[HSE] ZrTiV4Mo6 (#12): DOS within ~0.4 eV of EF = 0.812 states/eV per atom, maximum zone-centre vibrational frequency of the computational cell = 290.4 cm-1, TiV2Mo3–ZrV2Mo3 mixing energy (Cmmm endmembers as reference) = 7.594 meV per atom
[r²SCAN+SOC] Ca4YScTe6 (#12): DOS within ~0.4 eV of EF = 0.444 states/eV per atom